With PET-OMAD-S (machine-learned potential), we obtain for O8Ru3W (R-3) ((0001) plane strained biaxially by +2.4%) an energy relative to the unstrained cell of 16.57 meV/atom and a mean in-plane stress, positive in tension of 10.81 GPa.